First-principles data

With PBEsol on HSE06 geometries, we obtain for a defect pair of a Mg dopant on an Al site and a Si dopant on an Al site in AlN (charge +1, spin 1/2, about C1 symmetry, nucleus: Al with 4 N at 1.89 to 1.90 Å, 2.87 Å from the atom with the most spin) (remark: the sign means little, as η is near 1) an aluminum-27 nuclear quadrupole coupling eQV_zz/h of 1.38 MHz.
With PBEsol on HSE06 geometries, we obtain for a Ru dopant on an Al site in α-Al2O3 (charge 0, spin 1/2, about C3 symmetry, nucleus: Al with 6 O at 1.85 to 1.97 Å, 2.81 Å from the atom with the most spin, mean of 3 alike) an aluminum-27 nuclear quadrupole coupling eQV_zz/h of -1.59 MHz and a spin density integrated over the atom's Voronoi cell of 0.002 electrons.